First-principles data

Calculations on CuAu-ordered In0.5Ga0.5Sb with LDA (remark: doubtful: the run may have ended in a false, metastable or unconverged electronic or spin state) yield a G_Hill of 24.05 GPa, a polycrystalline Young's modulus (Hill) of 62.27 GPa, a C11 of 82.71 GPa, a C12 of 29.96 GPa, a Voigt-Reuss-Hill Poisson ratio ν_VRH of 0.295 and a HV (empirical estimate) of 3.631 GPa. With MACE-MPA-0 (machine-learned potential), we obtain for Ge2BiSb3Te8 (space group C222, no. 21) a lowest Γ-point phonon frequency excluding acoustic modes (imaginary reported as negative) of -87.29 cm^-1.